Simulation summary

Calculations on the reaction O-Mn(iPr-amd)* + HCOOH → O-Mn(O2CH)* + HiPr-amd (co-reactant's ligand exchange; following O-H* + Mn(iPr-amd)2 → O-Mn(iPr-amd)* + HiPr-amd; the grafted Mn is bonded to one O and one OH of the surface; iPr-amd = N,N'-diisopropylacetamidinato) on α-cristobalite SiO2(101) with 4.9 single silanols per nm² (1.63 nm² cell) with r2SCAN+rVV10 (remark: not checked against measurements) yield an E_ads before reaction (negative = bound) of -0.78 eV, a reaction energy after desorption of the gaseous product, relative to the separated reactants of -0.07 eV, a best-site reaction energy including product desorption, from separated reactants to separated products (best of the sites found) of -0.21 eV, an energy of reaction from isolated reactants to adsorbed products, before any product desorbs of -1.76 eV and a ΔE_des of the gaseous product of 1.69 eV.